Calculated properties

LAK on r2SCAN geometries gives a Zn atom (bonded to 4 O; to 5 O without the defect; 2.30 Å from the defect) at an O vacancy holding one H (charge -1; as H on metal; the missing O was bonded to 1 In, 1 Ga and 2 Zn; nearest metals Ga at 2.0 Å, In at 2.1 Å, Zn at 2.3 Å, Zn at 2.4 Å and In at 3.6 Å) in amorphous InGaZnO4 (remark: such values missed their lab check; a learned potential made the glass; it may ionize in a larger cell; metals trap two of the electrons, and in HSE06 such forms are almost never as stable as charge +1; the sign means little, as η is near 1) a QCC C_Q for Zn-67 of -29.0 MHz.

LAK on r2SCAN geometries gives a Zn atom (bonded to 4 O; 3.09 Å from the defect) at an O vacancy holding one H (charge -1; as H on metal; the missing O was bonded to 1 In and 3 Zn; nearest metals In at 1.4 Å, Zn at 1.8 Å, Zn at 2.1 Å, Zn at 2.7 Å and Zn at 3.3 Å) in amorphous InZnO_x (In/Zn = 1/3) (remark: such values missed their lab check; a learned potential made the glass; it may ionize in a larger cell; metals trap two of the electrons, and in HSE06 such forms are almost never as stable as charge +1) a QCC C_Q for Zn-67 of -26.1 MHz.